{"compound": "2H-molybdenum ditelluride", "space_group": "P6₃/mmc, #194", "system": "phosphorus incorporated on the tellurium sublattice (P_Te), 1/16 substitution", "method": "rev-vdW-DF2", "a-axis length [Å]": 3.525, "unit-cell parameter c [Å]": 13.82, "doped-site bond distance d_avg, averaged over the 3 nearest neighbours [Å]": 2.407, "ΔV_atom/V_atom [%]": -2.254}
{"compound": "CuAu-I-type Ga₂AsSb", "method": "DFT-PBEsol", "a-axis length [Å]": 4.174, "unit-cell parameter c [Å]": 5.911}
{"compound": "Li₂ZrRh₄Bi", "space_group": "R-3m, #166", "method": "DFT-PBE", "a-axis length [Å]": 4.455, "unit-cell parameter c [Å]": 21.86}
{"compound": "PbTiO₃ (PTO)", "space_group": "Pm, #6", "system": "bismuth incorporated on the lead sublattice (Bi_Pb), 1/6 substitution", "method": "DFT-PBE", "a-axis length [Å]": 3.863, "unit-cell parameter b [Å]": 3.861, "unit-cell parameter c [Å]": 4.670, "doped-site bond distance d_avg, averaged over the 4 nearest neighbours [Å]": 2.290, "ΔV_atom/V_atom [%]": -0.864}
{"compound": "R8 silicon", "method": "DFT-PBEsol", "a-axis length [Å]": 9.363, "unit-cell parameter c [Å]": 5.604}
{"compound": "Mo2Se3Te", "space_group": "Pmn21", "system": "Nb substituting for Mo (next to 3 Se and 3 Te), 1 in 8", "method": "PBE+D3(BJ)", "a-axis length [Å]": 3.306, "unit-cell parameter b [Å]": 13.13, "unit-cell parameter c [Å]": 5.792, "doped-site bond distance d_avg, averaged over the 6 nearest neighbours [Å]": 2.657, "ΔV_atom/V_atom [%]": 0.519}
{"compound": "O3-type sodium chromite", "system": "sulfur incorporated on the oxygen sublattice (S_O), 1/14 substitution", "method": "DFT-PBEsol", "remark": "not the ground state", "a-axis length [Å]": 3.029, "unit-cell parameter c [Å]": 16.16, "doped-site bond distance d_avg, averaged over the 3 nearest neighbours [Å]": 2.273, "ΔV_atom/V_atom [%]": 5.087}
{"compound": "V₂Al₅", "space_group": "P4/mbm, #127", "method": "DFT-PBEsol", "a-axis length [Å]": 8.970, "unit-cell parameter c [Å]": 2.701, "mass per unit volume [g/cm³]": 3.619, "mean NN distance [Å]": 2.668, "minimum nearest-neighbour distance [Å]": 2.647}
{"compound": "Sb₄SeTe₅", "space_group": "P2/m, #10", "method": "PBE+D3(BJ)", "a-axis length [Å]": 7.312, "unit-cell parameter b [Å]": 4.229, "unit-cell parameter c [Å]": 10.19, "mass per unit volume [g/cm³]": 6.527, "mean NN distance [Å]": 3.003, "β (conventional cell) [°]": 103.6}
{"compound": "LiIr", "space_group": "P-6m2, #187", "system": "cobalt incorporated on the iridium sublattice (Co_Ir), 1/18 substitution", "method": "DFT-PBEsol", "a-axis length [Å]": 2.628, "unit-cell parameter c [Å]": 4.361, "doped-site bond distance d_avg, averaged over the 12 nearest neighbours [Å]": 2.631, "ΔV_atom/V_atom [%]": -0.743}
{"compound": "LaB5C", "space_group": "P4mm", "method": "DFT-PBE", "a-axis length [Å]": 4.166, "unit-cell parameter c [Å]": 3.952}
{"compound": "ZrNCl (zirconium nitride chloride)", "system": "sulfur incorporated on the chlorine sublattice (S_Cl) in a sheet, 1/8 substitution", "method": "DFT-PBEsol", "a-axis length [Å]": 3.510, "unit-cell parameter b [Å]": 4.107, "vertical distance between the top and bottom atoms [Å]": 5.657, "doped-site bond distance d_avg, averaged over the 2 nearest neighbours [Å]": 2.592, "change in the in-plane area per atom [%]": -0.141}